Calculated properties

With Boltzmann equation in PET-MAD, on a structure that the potential relaxed and DFT didn't, we obtain for RbTaTeO$_{6}$ (space group P4$_{1}$22) (temperature: 300) a ratio of coherences' conductivity κ$_{C}$ to total lattice thermal conductivity at 300 K (Boltzmann equation, machine-learned force field) of 31.91 %, a four-phonon scattering fraction for heat-carrying phonons at 300 K (BTE, MLIP) of 7.4 %, a phonon MFP at 50% of cumulative κ$_{L}$ at 300 K from the Boltzmann transport equation with an MLIP of 3.9 nm, a phonon thermal conductivity along a at 300 K from the BTE with MLIP force constants of 1.73 W/(m·K), a κ$_{L}$ along b at 300 K (BTE, MLIP) of 1.73 W/(m·K) and a phonon thermal conductivity along the c axis at 300 K from the BTE with an ML potential of 1.83 W/(m·K).